Simulation summary

r2SCAN meta-GGA gives Ba2Mg2WSb2O12 in P312 an E_form of -2.44 eV/atom.
r2SCAN meta-GGA predicts that orthorhombic ordered Hf0.5Zr0.5RuH3 in Amm2, No. 38 has an E_form of -0.44 eV/atom.
r2SCAN meta-GGA gives monoclinic Li2BiInS4 in P2/m, No. 10 an E_form of -0.95 eV/atom.
r2SCAN meta-GGA gives cubic LiEr2Pd6 in Fm-3m, No. 225 an E_form of -0.80 eV/atom.